{"compound": "aqueous-phase Ge–O bond scission by HF + H3O⁺ in the GeO2 model cluster GeCl(OH)2-OGeH3", "system": "reactants plus 3 explicit H2O, preformed etchant complex conc. 1 M, associative mechanism", "method": "LC-ωPBE-D3(BJ)/SMD//B3LYP-D4", "remark": "this method missed its lab check; in ωB97M-V/SMD it lies below a neighboring minimum, so is no barrier from that side", "G_rel of the 2nd TS (H transfer, 25 °C, reference: reactants at infinite separation) [kJ mol⁻¹]": 21.1}
{"compound": "LaNi2AsN", "space_group": "#63", "system": "r2SCAN-relaxed structure, a < c < b", "method": "PBEsol", "vF (Fermi-surface average) [×10⁵ m/s]": 2.84}
{"compound": "the gas-phase reaction cyclo[CH(SiCl3)CHCHCHCH] → Cp + SiCl3", "method": "rev-vdW-DF2//PBE0-D3(BJ)", "remark": "not checked against measurements", "ΔH_rxn at 298 K [kJ mol⁻¹]": 288.8}
{"compound": "niobium(III) nitride (NbN)", "space_group": "#187", "system": "Al impurity, rich limits from the elemental reference phases or the onset of spontaneous vacancy formation, neglecting secondary compound phases", "method": "PBEsol on r2SCAN geometries", "remark": "the same calculation in r2SCAN missed its lab check", "equilibrium activation energy Q for diffusion via Nb vacancies in the Nb-rich limit, measured from its lowest-energy site [eV]": 6.07, "equilibrium Ea for Nb-vacancy-assisted diffusion from the ground-state site, N-rich [eV]": 3.41}
{"compound": "F on O's site in amorphous In-Ga-Zn oxide (In:Ga:Zn = 2:1:2)", "system": "at an O site originally bonded to Zn at 1.97 Å, In at 2.04 Å, In at 2.09 Å", "method": "HISS", "remark": "a learned potential made the glass; not checked against measurements; one site in one model", "energy change on filling the oxygen vacancy from ½F2 (charge 0 before and +1 after, Fermi level at the conduction band edge, negative if favourable) [eV]": -5.01, "energy change on filling the oxygen vacancy from ½F2 (charge +2 before and +1 after, Fermi level at the conduction band edge, negative if favourable) [eV]": -5.88}
{"compound": "amorphous In-Ga-Zn oxide (In:Ga:Zn = 2:1:1)", "system": "In atom (bonded to 4 O; to 5 O without the defect; 2.70 Å from the defect) at an O vacancy (charge +2; the missing O was bonded to 2 In, 1 Ga and 1 Zn; nearest metals In at 2.1 Å, Zn at 2.4 Å, Ga at 2.4 Å, In at 2.7 Å and In at 3.5 Å)", "method": "LAK on r2SCAN geometries", "remark": "such values missed their lab check, which had only other elements; a learned potential made the glass; the structure isn't a minimum in HSE06", "¹¹⁵In quadrupolar coupling constant C_Q [MHz]": 285}
{"compound": "hafnium zirconate (HfZrO4)", "space_group": "#7", "system": "La_Zr, polar orthorhombic phase, Hf and Zr in alternate (001) planes, charge 0, spin 1/2, about C1 symmetry, nucleus: Hf with 7 O at 2.02 to 2.27 Å, 4.02 Å from the atom with the most spin", "method": "HSE06", "remark": "a lower, rearranged state exists; the isotropic part lacks core polarization", "principal component of A(¹⁷⁷Hf) with the smallest absolute value [MHz]": 11.0, "intermediate-magnitude principal value of the ¹⁷⁷Hf hyperfine tensor [MHz]": 11.3, "¹⁷⁷Hf HFC principal value Aii (greatest in magnitude) [MHz]": 25.9}
{"compound": "a-InGaZnO4 obtained at a quenching rate of 270 K ps⁻¹", "system": "O atom (bonded to 2 In and 1 Zn; to 2 In and 2 Zn without the defect; 2.90 Å from the defect) at interstitial H (charge +1; as a hydroxyl; nearest metals In at 2.7 Å, Zn at 2.8 Å, In at 2.8 Å, In at 3.1 Å and In at 3.1 Å)", "method": "LAK on r2SCAN geometries", "remark": "such values missed their lab check; a learned potential made the glass; includes a lasting rearrangement of the glass", "¹⁷O NMR quadrupolar coupling parameter C_Q [MHz]": 3.30}
{"compound": "gaseous Pb(OH)2", "system": "name: dihydroxolead", "method": "ωB97X-D3(BJ)", "shortest Pb–O bond length (central atom to ligand) [angstrom]": 2.064, "largest Pb–O separation between centre and ligand [angstrom]": 2.088, "θ_O-Pb-O [degrees]": 90}
{"compound": "otherwise clean Si(001)-(2×1) with a Ge top layer", "system": "reaction SiH2* → Si* + H2(g) (elimination from an adsorbed fragment; the group's H leaves with one of its own H atoms) bridging neighbouring atoms of two dimers in one row (Ge and Ge), periodic surface cell, 2.36 nm²", "method": "RPBE//r2SCAN+rVV10", "remark": "not checked against measurements; the reference surface relaxed to a lower form", "activation barrier [eV]": 1.84, "barrier for the back reaction of the adsorbed products [eV]": 1.05}
{"compound": "Si(111), with one H on each top Si atom", "system": "etch step (*Si)2SiF2 + H2O(g) → (*Si)SiF2(OH) + *SiH (H2O breaking the Si-Si back bond; once the site has reacted with 1 HF), 1.15 nm² cell", "method": "ωB97M-V//r2SCAN+rVV10 with a CCSD(T) cluster correction", "remark": "r2SCAN+rVV10 missed its lab check on barriers", "energy barrier from the adsorbed state [eV]": 1.44, "transition state energy with respect to the separated reactants [eV]": 1.24, "reverse activation energy [eV]": 2.06, "overall barrier (largest rise from any state to a later one) [eV]": 1.44}
{"compound": "2-atom W cluster on bare WC(0001), ending in W", "system": "lowest-energy geometry found, no chemical reaction with the support", "method": "r2SCAN+rVV10", "remark": "this method missed its lab check", "per-atom dissociation energy of the supported cluster into isolated adatoms [eV]": 0.20, "reaction energy for cluster(N) → cluster(N−1) + isolated adatom, all adsorbed [eV]": 0.40, "E_form per atom (vs. bulk metal) [eV]": 2.02, "cohesive energy per atom of the adsorbed cluster, including its bonding to the surface, vs. free atoms (positive = bound) [eV]": 6.33}